1. clean Cu(100), ordered monolayer of the phosphonic acid C6H7O3P (R-PO(OH)2 → RPO3* + H2, R = phenyl), surface density 4.51 molecules per nm², 2 in each cell: optB88-vdW on rev-vdW-DF2 geometries (remark: not checked against measurements; noisy by about 0.05 eV) work function of the bare surface 4.83 eV
2. pair of neutral Be and Br atoms in vacuum, ΔE = E_pair − ΣE_atom, lowest electronic state identified: scalar-relativistic r2SCAN (remark: not checked against measurements) interaction energy at a separation of 0.35 Å 855.5 eV, interaction energy at a separation of 0.4 Å 622.7 eV, interaction energy at a separation of 0.45 Å 455.2 eV, interaction energy at a separation of 0.5 Å 336.3 eV, interaction energy at a separation of 0.6 Å 193.0 eV, interaction energy at a separation of 0.7 Å 118.6 eV
3. gas-phase dissociative electron attachment e⁻ + GeH2Et → GeHEt⁻ + H: PBE0-D3(BJ)//ωB97X-D3(BJ) (remark: not checked against measurements) thermochemical reaction threshold ΔE(0 K) 1.51 eV
4. Al/Nb co-substituted HfO2 (monoclinic, P21/c) with cation fractions of 6.25% and 6.25%, respectively, in-plane lattice fixed to the polar phase's (001) plane at 0% biaxial strain, most stable orientation of this phase, one Hf28Al2Nb2O64 special quasirandom structure: HSE06 on r2SCAN+rVV10 geometries (remark: not checked against measurements) calculated band-gap energy (counting any defect levels) 4.68 eV
5. clean Ru(0001), reaction [C4H9S]* + Hf(NEtMe)4 → NEtMe* + [C4H9S]Hf(NEtMe)3 (Hf(NEtMe)4 = tetrakis(ethylmethylamido)hafnium) at a full inhibitor layer of butanethiol (bound by BuSH → C4H9S* + ½ H2; 5.7 per nm²), supercell area of 1.57 nm²: rev-vdW-DF2//r2SCAN+rVV10 (remark: not checked against measurements; a surface atom is drawn up, over an unknown barrier; an inhibitor lifts off the surface, over an unknown barrier; from a constrained structure, not a true saddle) ETS − E(separated reactants) 7.53 eV, barrier height measured from the adsorbed state 8.11 eV
6. pair of neutral Cd and Ir atoms in vacuum, ΔE = E_pair − ΣE_atom, lowest electronic state identified: scalar-relativistic PBE0 (remark: not checked against measurements; lacks spin-orbit coupling, which matters here) interaction energy at a separation of 1.1 Å 180.8 eV, interaction energy at a separation of 1.2 Å 117.2 eV, interaction energy at a separation of 1.3 Å 76.17 eV, interaction energy at a separation of 1.4 Å 49.58 eV, interaction energy at a separation of 1.5 Å 32.30 eV, interaction energy at a separation of 1.6 Å 20.95 eV
7. OH-terminated m-HfO2(001) (7.6 bridging OH nm⁻²), surface O atom (bonded to 2 Hf, and to Hf of the adsorbate; 0.6 Å below the adsorbate-free surface's top heavy atom; one of 2 alike) beside the adsorbed product of the step O-H* + Hf(NEtMe)4 → O-Hf(NEtMe)3* + HNEtMe, 0.95 nm⁻² coverage: HSE06 ΔSCF on r2SCAN+rVV10 geometries (remark: its lab check passed, but had no case like this; the product may have lower forms) O 1s binding energy (referenced to the vacuum level of the adsorbate-free surface, calibrated to one measured line) 534.84 eV, O 1s core-level shift with respect to the substrate line -0.47 eV
8. near-interface oxygen vacancy in a-HfO2/a-InGaZnO4, site in the amorphous InGaZnO4 film, 6.4 Å off interface 1, bonds to 1 gallium, 2 indium and 1 zinc: HISS (remark: one site in one model; shallow levels aren't counted; the defect moves or rebonds away from this site; a lower structure may be missing) most stable charge state over the full EF range of the a-InGaZnO4 bandgap 2 e
9. wurtzite GaN (P63mc), Mg on Ga's site next to a vacancy of Ga, charge -1, spin 3/2, about C1 symmetry, nucleus: Mg with 4 N at 2.01 to 2.06 Å, part of the defect, 2.01 Å from the atom with the most spin: DD-PBE0 on HSE06 geometries (remark: the isotropic part lacks core polarization) ²⁵Mg Fermi contact term a_iso 1.20 MHz, anisotropic ²⁵Mg hyperfine coupling constant b (A∥ = a + 2b) -0.14 MHz
10. amorphous 3:1:1 indium-gallium-zinc oxide, O atom (neighbours Ga at 1.82 Å (which has 4 O), Zn at 1.94 Å (4 O), In at 2.13 Å (5 O); 2.5 Å from the defect) at interstitial H (charge -1; as H on metal; nearest metals Zn at 1.7 Å, In at 1.9 Å, Zn at 2.5 Å, Ga at 3.0 Å and In at 3.1 Å): r2SCAN ΔSCF (remark: not checked against measurements; a learned potential made the glass; usually not the lowest form at this charge; without the cell's charged background, about 0.2 eV higher per unit of positive charge) O 1s core-level binding energy shift relative to the O average in the defect-free film -0.19 eV
11. gaseous AlH(NMe3), name: hydrido(trimethylamine)aluminium: PBE0-D3(BJ)//ωB97X-D3(BJ) (remark: not checked against measurements) vertical ionization energy 6.43 eV, first adiabatic ionization energy 6.11 eV
12. SiH3SiH2SiH2(ads) on the mixed Sc–Si termination of ScSi(010) (unit cell edges c < a < b): RPBE//rev-vdW-DF2 (remark: the same calculation in rev-vdW-DF2 missed its lab check; the program warned about an electronic state) ΔEf [SiH4(g)/H2(g) reference] -0.98 eV